Calculated properties

When Ta2F [C2/m] is calculated with DFT (r2SCAN), the average distance from the F site to its 12 nearest neighbors is 2.963 angstrom.